Simulation summary

Formula  Case  Method  Remark  Result
HCl attack on a GeH$_{2}$(SiH$_{3}$)-OH cluster representing SiGe with Ge–O bond rupture in aqueous medium  associative mechanism, 3 additional explicit waters, preformed etchant complex at 1 mol/L  ωB97M-V/SMD//B3LYP-D4  this method missed its lab check  electronic energy of the reactant complex relative to the separated reactants -40.8 kJ/mol; electronic energy of the first transition state relative to the separated reactants (Ge-Cl forms and 2 H transfers) -26.0 kJ/mol; electronic energy of the intermediate relative to the separated reactants (adduct) -59.1 kJ/mol; electronic energy of the product complex relative to the separated reactants -59.1 kJ/mol
cleavage of the Si–Sn bond by aqueous OH⁻ in the SiF$_{3}$-SnH$_{3}$ cluster model of SiGeSn  3 extra explicit H2O, [etchant] = 1 M, associative pathway  ωB97M-V/SMD//B3LYP-D4  this method missed its lab check  electronic energy of the reactant complex relative to the separated reactants -20.5 kJ/mol; electronic energy of the first intermediate relative to the separated reactants (adduct) -145.3 kJ/mol; electronic energy of the second transition state relative to the separated reactants (Si-Sn breaks) -115.8 kJ/mol; electronic energy of the second intermediate relative to the separated reactants (with the bond broken and a new group on the center) -136.9 kJ/mol; electronic energy of the third transition state relative to the separated reactants (Si-O forms) -127.3 kJ/mol; electronic energy of the third intermediate relative to the separated reactants (with the bond broken and a new group on the center) -153.6 kJ/mol
the aqueous cleavage of the Si-O bond of Si(CH2SiH3)(OH)2-OSiH3 (a cluster model of a low-k film or a silane's monolayer) by H3PO4  3 further explicit waters, etchant at 1 mol/L, associative path  ωB97M-V/SMD//B3LYP-D4  this method missed its lab check  electronic energy of the reactant complex relative to the separated reactants -50.8 kJ/mol; electronic energy of the first transition state relative to the separated reactants (Si-O forms) -12.0 kJ/mol; electronic energy of the first intermediate relative to the separated reactants (adduct) -14.2 kJ/mol; electronic energy of the second transition state relative to the separated reactants (H transfer) -4.9 kJ/mol; electronic energy of the second intermediate relative to the separated reactants (adduct) -14.3 kJ/mol; electronic energy of the third transition state relative to the separated reactants (Si-O breaks and 2 H transfers) 20.0 kJ/mol
Si–O bond rupture on acid hydrolysis of Si(OCH$_{3}$)$_{2}$(CH$_{2}$CH$_{2}$CH$_{3}$)-OCH$_{3}$ with H$_{3}$O⁺ in aqueous medium  3 extra explicit H2O, [etchant] = 1 M, associative pathway  ωB97M-V/SMD//B3LYP-D4  this method missed its lab check; probably too high, as the hydronium must stay beside the bond  electronic energy of the reactant complex relative to the separated reactants -49.6 kJ/mol; electronic energy of the first transition state relative to the separated reactants (Si-O forms) 8.7 kJ/mol; electronic energy of the intermediate relative to the separated reactants (adduct) 0.2 kJ/mol; electronic energy of the second transition state relative to the separated reactants (Si-O breaks and H transfer) 0.8 kJ/mol; electronic energy of the product complex relative to the separated reactants -47.6 kJ/mol
aqueous oxidation of the Si-Si bond of SiH-Si at a corner of a ten-atom cage cut from silicon and capped with H, as on a (111) face (a cluster model of silicon) by H2O2  +3 explicit H2O, 1 M etchant, 1-step oxidation  ωB97M-V/SMD//B3LYP-D4  this method missed its lab check  electronic energy of the reactant complex relative to the separated reactants -23.7 kJ/mol; electronic energy of the transition state relative to the separated reactants (2 Si-O bonds form, Si-Si breaks and O-O breaks) 65.8 kJ/mol; electronic energy of the product complex relative to the separated reactants -496.0 kJ/mol
aqueous oxidation of the Si-Si bond of SiH2-SiH2 in the ring SiH2(SiH2)3 (a cluster model of amorphous silicon) by H2O2  +3 explicit H2O, 1 M etchant, 1-step oxidation  ωB97M-V/SMD//B3LYP-D4  this method missed its lab check  electronic energy of the reactant complex relative to the separated reactants -24.8 kJ/mol; electronic energy of the transition state relative to the separated reactants (2 Si-O bonds form, Si-Si breaks, O-O breaks and 3 H transfers) 67.6 kJ/mol; electronic energy of the product complex relative to the separated reactants -556.7 kJ/mol
Ge-H hydrolysis of GeH(GeH$_{3}$)F-H by H2O (Ge cluster model, aqueous)  3 additional explicit water molecules, pure water, associative mechanism  ωB97M-V/SMD//B3LYP-D4  this method missed its lab check  electronic energy of the reactant complex relative to the separated reactants -25.2 kJ/mol; electronic energy of the intermediate relative to the separated reactants (adduct) -28.5 kJ/mol; electronic energy of the second transition state relative to the separated reactants (Ge-H breaks and 4 H transfers) 101.1 kJ/mol; electronic energy of the product complex relative to the separated reactants -22.8 kJ/mol
Zr-N bond-breaking reaction in wet etching of an oxidized zirconium nitride surface (modeled as the cluster ZrF$_{3}$-NHZr(OH)$_{3}$) by aqueous HCl  3 extra explicit H2O, [preassociated etchant] = 1 M, via initial coordination of the entering group to the metal  ωB97M-V/SMD//B3LYP-D4  this method missed its lab check; includes the metal's uptake of water; the metal may hold too few waters; forms with a further bridge, which can be much lower, were left out  electronic energy of the reactant complex relative to the separated reactants -254.5 kJ/mol; electronic energy of the first transition state relative to the separated reactants (Zr-Cl forms) -237.5 kJ/mol; electronic energy of the intermediate relative to the separated reactants (with the bond whole and a new group other than water on the metal) -279.0 kJ/mol; electronic energy of the second transition state relative to the separated reactants (Zr-N breaks) -213.3 kJ/mol; electronic energy of the product complex relative to the separated reactants -316.5 kJ/mol
cleavage of the Si–O bond by aqueous OH⁻ in the Si(OH)$_{3}$-OSiH$_{3}$ cluster model of SiO$_{2}$  4 extra explicit H2O, [etchant] = 1 M, associative pathway  ωB97M-V/SMD//B3LYP-D4  this method missed its lab check  electronic energy of the reactant complex relative to the separated reactants -91.4 kJ/mol; electronic energy of the first transition state relative to the separated reactants (Si-O forms and H transfer) -39.4 kJ/mol; electronic energy of the intermediate relative to the separated reactants (adduct) -81.1 kJ/mol; electronic energy of the second transition state relative to the separated reactants (Si-O breaks) -55.6 kJ/mol; electronic energy of the product complex relative to the separated reactants -88.6 kJ/mol
the aqueous cleavage of the Ge-O bond of Ge(OH)3-OGeH3 (a cluster model of GeO2) by H2O2 (keeping its O-O bond)  3 further explicit waters, etchant at 1 mol/L, associative path  ωB97M-V/SMD//B3LYP-D4  this method missed its lab check  electronic energy of the reactant complex relative to the separated reactants -48.2 kJ/mol; electronic energy of the first intermediate relative to the separated reactants (adduct) -17.0 kJ/mol; electronic energy of the second transition state relative to the separated reactants (H transfer) -7.5 kJ/mol; electronic energy of the second intermediate relative to the separated reactants (adduct) -12.3 kJ/mol; electronic energy of the third transition state relative to the separated reactants (H transfer) -12.5 kJ/mol; electronic energy of the third intermediate relative to the separated reactants (adduct) -29.8 kJ/mol
water-induced Ge–Ge bond scission in the GeH$_{2}$(GeH$_{3}$)-GeH$_{3}$ cluster model of germanium in aqueous solution  adduct-free direct route in pure H₂O, 3 explicit waters in addition to the reactants  ωB97M-V/SMD//B3LYP-D4  this method missed its lab check  electronic energy of the reactant complex relative to the separated reactants -25.8 kJ/mol; electronic energy of the intermediate relative to the separated reactants (with the bond broken and a new group on the center) 119.7 kJ/mol; electronic energy of the second transition state relative to the separated reactants (H transfer) 122.0 kJ/mol; electronic energy of the product complex relative to the separated reactants 2.0 kJ/mol
Si-H scission by F⁻(aq) (SiGe model cluster: Si(GeH$_{3}$)$_{2}$(SiH$_{3}$)-H)  3 extra explicit H2O, [etchant] = 1 M, associative pathway  ωB97M-V/SMD//B3LYP-D4  this method missed its lab check  electronic energy of the reactant complex relative to the separated reactants -24.2 kJ/mol; electronic energy of the first transition state relative to the separated reactants (Si-F forms) -10.4 kJ/mol; electronic energy of the intermediate relative to the separated reactants (adduct) -14.5 kJ/mol; electronic energy of the second transition state relative to the separated reactants (Si-H breaks and H transfer) 69.6 kJ/mol; electronic energy of the product complex relative to the separated reactants -49.0 kJ/mol
the aqueous cleavage of the Si-N bond of Si(OH)3-NH2 (a cluster model of silicon nitride) by HCl  3 further explicit waters, etchant at 1 mol/L, its parts already together, associative path  ωB97M-V/SMD//B3LYP-D4  this method missed its lab check  electronic energy of the reactant complex relative to the separated reactants -90.7 kJ/mol; electronic energy of the first transition state relative to the separated reactants (Si-Cl forms) -67.2 kJ/mol; electronic energy of the intermediate relative to the separated reactants (adduct) -77.4 kJ/mol; electronic energy of the second transition state relative to the separated reactants (Si-N breaks) -32.0 kJ/mol; electronic energy of the product complex relative to the separated reactants -68.2 kJ/mol
wet-etch step in which aqueous H$_{3}$O⁺ hydrolyzes the Si-C bond of a Si(OH)$_{3}$-CH$_{2}$CH$_{2}$SiH$_{3}$ cluster representing SiC or SiCO  3 extra explicit H2O, [etchant] = 1 M, dissociative mechanism  ωB97M-V/SMD//B3LYP-D4  this method missed its lab check; probably too high, as the hydronium must stay beside the bond  electronic energy of the reactant complex relative to the separated reactants -40.9 kJ/mol; electronic energy of the first transition state relative to the separated reactants (Si-C breaks and 2 H transfers) 140.9 kJ/mol; electronic energy of the intermediate relative to the separated reactants (with the bond broken and nothing in its place) 43.6 kJ/mol; electronic energy of the product complex relative to the separated reactants -122.9 kJ/mol
aqueous Si-O scission with the HF/H$_{3}$O⁺ pair as the etchant (Si(OH)$_{3}$-OSi(OH)$_{3}$ cluster for SiO$_{2}$)  associative mechanism, 3 additional explicit waters, preformed etchant complex at 1 mol/L  ωB97M-V/SMD//B3LYP-D4  this method missed its lab check  electronic energy of the reactant complex relative to the separated reactants -60.8 kJ/mol; electronic energy of the first transition state relative to the separated reactants (Si-F forms and 2 H transfers) -26.2 kJ/mol; electronic energy of the first intermediate relative to the separated reactants (adduct) -71.9 kJ/mol; electronic energy of the second transition state relative to the separated reactants (2 H transfers) -36.8 kJ/mol; electronic energy of the second intermediate relative to the separated reactants (adduct) -54.9 kJ/mol; electronic energy of the third transition state relative to the separated reactants (H transfer) -42.6 kJ/mol
aqueous oxidation of the Si-H bond of Si(OSiH3)2(SiH3)-H (a cluster model of silicon's native oxide) by H2O2  microsolvated by 3 additional H2O, c(etchant) = 1 mol/L, oxidation in multiple steps  ωB97M-V/SMD//B3LYP-D4  this method missed its lab check  electronic energy of the reactant complex relative to the separated reactants -26.6 kJ/mol; electronic energy of the first transition state relative to the separated reactants (Si-O forms and H transfer) 8.0 kJ/mol; electronic energy of the intermediate relative to the separated reactants (adduct) 6.6 kJ/mol; electronic energy of the second transition state relative to the separated reactants (H-O forms, Si-H breaks, O-O breaks and H transfer) 62.6 kJ/mol; electronic energy of the product complex relative to the separated reactants -496.5 kJ/mol